First-principles data

When solid Cr(C8H11N)(CO)3 (C8H11N has SMILES CN(C)c1ccccc1) (molecular solid, space group: P-1, formula units per primitive cell: 4) is calculated with PBE0-D4//rev-vdW-DF2 (remark: the same calculation in rev-vdW-DF2 missed its lab check on differences between like compounds), the vibrationless sublimation energy Δ_subE at 0 K is 113.7 kJ/mol, the molar enthalpy of sublimation at T = 298 K is 107.4 kJ/mol and the ΔE_disp (D4 part of the static sublimation energy) is 95.4 kJ/mol.
When the sublimation Sr2(C9H19N4)4(s) → Sr2(C9H19N4)4(g) (C9H19N4 has SMILES CC(=CC(C)=NN(C)C)[N-]N(C)C) (molecular solid, space group: P21/c, formula units per primitive cell: 2) is calculated with PBE0-D4//rev-vdW-DF2 (remark: the same calculation in rev-vdW-DF2 missed its lab check on differences between like compounds), the vibrationless sublimation energy Δ_subE at 0 K is 190.0 kJ/mol, the sublimation enthalpy at 298 K, estimated as the static lattice energy magnitude minus 2RT is 185.1 kJ/mol and the ΔE_disp (D4 part of the static sublimation energy) is 222.6 kJ/mol.
We ran rev-vdW-DF2 on solid BiGa(tBu)3(Et)3 (molecular solid, space group: P21/c, formula units per primitive cell: 4) (remark: this method missed its lab check on differences between like compounds; this functional's sublimation energies depend on the pseudopotentials) and found that its vibrationless sublimation energy Δ_subE at 0 K is 123.4 kJ/mol, its sublimation enthalpy at 298 K, estimated as the static lattice energy magnitude minus 2RT is 118.4 kJ/mol, its intermolecular cohesive energy (molecules fixed in their crystal conformation) is 125.7 kJ/mol and its molecular relaxation energy (gas-phase minimum minus isolated molecule at its crystal geometry) is -2.3 kJ/mol.
When solid Sr(C2H12B2N)2(dme) (C2H12B2N has SMILES [BH3-][N+]([BH3-])(C)C) (hypothetical molecular crystal isostructural with its calcium counterpart, space group P-1, 4 formula units per primitive cell) is calculated with PBE0-D4//rev-vdW-DF2 (remark: the same calculation in rev-vdW-DF2 missed its lab check on differences between like compounds), the vibrationless sublimation energy Δ_subE at 0 K is 110.0 kJ/mol, the sublimation enthalpy at 298 K, estimated as the static lattice energy magnitude minus 2RT is 105.0 kJ/mol and the ΔE_disp (D4 part of the static sublimation energy) is 97.3 kJ/mol.
When solid Rh(C12H21Si)(C5H11Si)2 (C12H21Si has SMILES Cc1c(C)c([Si](C)(C)C)[c-](C)c1C, C5H11Si has SMILES [CH-]=C[Si](C)(C)C) (molecular crystal, space group P212121, 4 formula units per primitive cell) is calculated with r2SCAN+rVV10//rev-vdW-DF2 (remark: the same calculation in rev-vdW-DF2 missed its lab check on differences between like compounds), the vibrationless sublimation energy Δ_subE at 0 K is 137.3 kJ/mol and the sublimation enthalpy at 298 K, estimated as the static lattice energy magnitude minus 2RT is 132.3 kJ/mol.
When solid Mo(C9H14N2)(CO)5 (C9H14N2 has SMILES C=CCN1[C-]=[N+](CC=C)CC1) (molecular crystal, space group P21/c, 4 formula units per primitive cell, hypothetical packing copied from the W analogue) is calculated with r2SCAN-D4//rev-vdW-DF2 (remark: the same calculation in rev-vdW-DF2 missed its lab check on differences between like compounds), the vibrationless sublimation energy Δ_subE at 0 K is 120.9 kJ/mol, the molar enthalpy of sublimation at T = 298 K is 115.6 kJ/mol and the ΔE_disp (D4 part of the static sublimation energy) is 72.0 kJ/mol.
We ran rev-vdW-DF2 on the sublimation 1/4 Zn4(C5H9O)4(Et)4(s) → ZnC7H14O(g) (C5H9O has SMILES [O-]CC1CCC1) (molecular crystal, space group I41/a, 2 formula units per primitive cell) (remark: this method missed its lab check on differences between like compounds; this functional's sublimation energies depend on the pseudopotentials) and found that its vibrationless sublimation energy Δ_subE at 0 K is 155.8 kJ/mol and its molar enthalpy of sublimation at T = 298 K is 151.2 kJ/mol.
We ran PBE0-D4//rev-vdW-DF2 on solid Pb(C11H21Si2)2 (C11H21Si2 has SMILES C[Si](C)(C)c1cc[c-]([Si](C)(C)C)c1) (molecular solid, space group: P21/c, formula units per primitive cell: 4) (remark: the same calculation in rev-vdW-DF2 missed its lab check on differences between like compounds) and found that its vibrationless sublimation energy Δ_subE at 0 K is 135.1 kJ/mol, its sublimation enthalpy at 298 K, estimated as the static lattice energy magnitude minus 2RT is 130.1 kJ/mol and its ΔE_disp (D4 part of the static sublimation energy) is 151.8 kJ/mol.
When solid Mg(C14H29N2Si)2 (C14H29N2Si has SMILES C[Si](C)(CN1CCCCC1)[N-]C1CCCCC1) (molecular solid, space group: P2/c, formula units per primitive cell: 4) is calculated with rev-vdW-DF2 (remark: this method missed its lab check on differences between like compounds; this functional's sublimation energies depend on the pseudopotentials), the vibrationless sublimation energy Δ_subE at 0 K is 176.4 kJ/mol, the sublimation enthalpy at 298 K, estimated as the static lattice energy magnitude minus 2RT is 171.4 kJ/mol, the intermolecular cohesive energy (molecules fixed in their crystal conformation) is 182.7 kJ/mol and the molecular relaxation energy (gas-phase minimum minus isolated molecule at its crystal geometry) is -6.3 kJ/mol.
When solid Al2Ni(acac)4(OiPr)4 (molecular crystal, space group Ccce, 2 formula units per primitive cell) is calculated with r2SCAN-D4//rev-vdW-DF2 (remark: the same calculation in rev-vdW-DF2 missed its lab check on differences between like compounds), the vibrationless sublimation energy Δ_subE at 0 K is 164.7 kJ/mol, the molar enthalpy of sublimation at T = 298 K is 162.4 kJ/mol and the ΔE_disp (D4 part of the static sublimation energy) is 126.8 kJ/mol.
When the sublimation Zn(C4H7)2(s) → Zn(C4H7)2(g) (C4H7 has SMILES [CH-]=C(C)C) (chain structure, space group P21, 16 formula units per primitive cell) is calculated with r2SCAN+rVV10//rev-vdW-DF2 (remark: the same calculation in rev-vdW-DF2 missed its lab check on differences between like compounds), the vibrationless sublimation energy Δ_subE at 0 K is 115.5 kJ/mol and the sublimation enthalpy at 298 K, estimated as the static lattice energy magnitude minus 2RT is 110.6 kJ/mol.
When the sublimation 1/4 Na4(C8H6F6NO)4(s) → NaC8F6H6NO(g) (C8H6F6NO has SMILES C=CCN=C(C=C([O-])C(F)(F)F)C(F)(F)F) (molecular solid with P21/c symmetry, 4-formula-unit primitive cell, idealized ordered version of a disordered crystal) is calculated with r2SCAN+rVV10//rev-vdW-DF2 (remark: the same calculation in rev-vdW-DF2 missed its lab check on differences between like compounds), the vibrationless sublimation energy Δ_subE at 0 K is 178.4 kJ/mol and the sublimation enthalpy at 298 K, estimated as the static lattice energy magnitude minus 2RT is 173.4 kJ/mol.
When solid Fe(C10H16N)2 (C10H16N has SMILES CC(C)(C)NCc1ccc[cH-]1) (molecular crystal, space group P21, 2 formula units per primitive cell) is calculated with rev-vdW-DF2 (remark: this method missed its lab check on differences between like compounds; this functional's sublimation energies depend on the pseudopotentials), the vibrationless sublimation energy Δ_subE at 0 K is 135.6 kJ/mol, the sublimation enthalpy at 298 K, estimated as the static lattice energy magnitude minus 2RT is 130.7 kJ/mol, the intermolecular cohesive energy (molecules fixed in their crystal conformation) is 142.2 kJ/mol and the molecular relaxation energy (gas-phase minimum minus isolated molecule at its crystal geometry) is -6.6 kJ/mol.
We ran r2SCAN-D4//rev-vdW-DF2 on solid Fe(C9H14P)(C5H5) (C9H14P has SMILES CC(C)(C)[PH+]=C1C=CC=C1) (molecular crystal, P212121, Z = 4 (primitive cell)) (remark: the same calculation in rev-vdW-DF2 missed its lab check on differences between like compounds) and found that its vibrationless sublimation energy Δ_subE at 0 K is 96.4 kJ/mol, its molar enthalpy of sublimation at T = 298 K is 91.3 kJ/mol and its ΔE_disp (D4 part of the static sublimation energy) is 64.1 kJ/mol.
When solid Ce(dmap)4 (molecular crystal, space group P6122, 6 formula units per primitive cell) is calculated with rev-vdW-DF2 (remark: this method missed its lab check on differences between like compounds; this functional's sublimation energies depend on the pseudopotentials), the vibrationless sublimation energy Δ_subE at 0 K is 132.5 kJ/mol, the sublimation enthalpy at 298 K, estimated as the static lattice energy magnitude minus 2RT is 127.6 kJ/mol, the intermolecular cohesive energy (molecules fixed in their crystal conformation) is 134.9 kJ/mol and the molecular relaxation energy (gas-phase minimum minus isolated molecule at its crystal geometry) is -2.4 kJ/mol.
We ran PBE0-D4//rev-vdW-DF2 on solid Hf(C6H6NO)2(OtBu)2 (C6H6NO has SMILES [O-]Cc1ccccn1) (hypothetical molecular crystal isostructural with its titanium counterpart, space group P21/c, 8 formula units per primitive cell) (remark: the same calculation in rev-vdW-DF2 missed its lab check on differences between like compounds) and found that its vibrationless sublimation energy Δ_subE at 0 K is 141.5 kJ/mol, its sublimation enthalpy at 298 K, estimated as the static lattice energy magnitude minus 2RT is 136.5 kJ/mol and its ΔE_disp (D4 part of the static sublimation energy) is 136.8 kJ/mol.
We ran r2SCAN+rVV10//rev-vdW-DF2 on Au(PCl3)Cl(s) (molecular solid, space group: P21/c, formula units per primitive cell: 4) (remark: the same calculation in rev-vdW-DF2 missed its lab check on differences between like compounds) and found that its vibrationless sublimation energy Δ_subE at 0 K is 107.4 kJ/mol and its molar enthalpy of sublimation at T = 298 K is 102.5 kJ/mol.
We ran PBE0-D4//rev-vdW-DF2 on solid Eu(C4H14NSi2)3(thf)2 (C4H14NSi2 has SMILES C[SiH](C)[N-][SiH](C)C) (molecular solid, space group: P21/c, formula units per primitive cell: 4) (remark: the same calculation in rev-vdW-DF2 missed its lab check on differences between like compounds) and found that its vibrationless sublimation energy Δ_subE at 0 K is 146.7 kJ/mol, its sublimation enthalpy at 298 K, estimated as the static lattice energy magnitude minus 2RT is 141.7 kJ/mol and its ΔE_disp (D4 part of the static sublimation energy) is 168.5 kJ/mol.
We ran rev-vdW-DF2 on solid Hg(C9H18NS2)2 (C9H18NS2 has SMILES CC(C)CN(CC(C)C)C(=S)[S-]) (molecular crystal, space group C2/c, 4 formula units per primitive cell) (remark: this method missed its lab check on differences between like compounds; this functional's sublimation energies depend on the pseudopotentials) and found that its vibrationless sublimation energy Δ_subE at 0 K is 178.9 kJ/mol, its sublimation enthalpy at 298 K, estimated as the static lattice energy magnitude minus 2RT is 174.0 kJ/mol, its intermolecular cohesive energy (molecules fixed in their crystal conformation) is 188.4 kJ/mol and its molecular relaxation energy (gas-phase minimum minus isolated molecule at its crystal geometry) is -9.4 kJ/mol.
We ran rev-vdW-DF2 on Cr(C5H5)(CO)3H(s) (molecular solid, space group: P21/c, formula units per primitive cell: 4) (remark: this method missed its lab check on differences between like compounds; this functional's sublimation energies depend on the pseudopotentials) and found that its vibrationless sublimation energy Δ_subE at 0 K is 83.8 kJ/mol, its molar enthalpy of sublimation at T = 298 K is 79.3 kJ/mol, its intermolecular cohesive energy (molecules fixed in their crystal conformation) is 86.2 kJ/mol and its molecular relaxation energy (gas-phase minimum minus isolated molecule at its crystal geometry) is -2.4 kJ/mol.
When the sublimation 1/2 Cu2(C6H6F9O3P)4(O2CCF3)2(s) → CuC14F21H12O8P2(g) (C6H6F9O3P has SMILES FC(F)(F)COP(OCC(F)(F)F)OCC(F)(F)F) (molecular crystal, space group P21/c, 2 formula units per primitive cell, an ordered model of a disordered crystal) is calculated with rev-vdW-DF2 (remark: this method missed its lab check on differences between like compounds; this functional's sublimation energies depend on the pseudopotentials), the vibrationless sublimation energy Δ_subE at 0 K is 180.9 kJ/mol and the molar enthalpy of sublimation at T = 298 K is 175.8 kJ/mol.
When solid Os(C16H20) (C16H20 has SMILES CC(C)(c1ccc[cH-]1)C(C)(C)c1ccc[cH-]1) (hypothetical molecular crystal isostructural with its ruthenium counterpart, space group P21/c, 12 formula units per primitive cell) is calculated with r2SCAN+rVV10//rev-vdW-DF2 (remark: the same calculation in rev-vdW-DF2 missed its lab check on differences between like compounds), the vibrationless sublimation energy Δ_subE at 0 K is 119.1 kJ/mol and the sublimation enthalpy at 298 K, estimated as the static lattice energy magnitude minus 2RT is 114.2 kJ/mol.
We ran r2SCAN+rVV10//rev-vdW-DF2 on solid Re(Et)O3 (molecular solid, space group: P21/c, formula units per primitive cell: 4) (remark: the same calculation in rev-vdW-DF2 missed its lab check on differences between like compounds) and found that its vibrationless sublimation energy Δ_subE at 0 K is 81.3 kJ/mol and its molar enthalpy of sublimation at T = 298 K is 77.0 kJ/mol.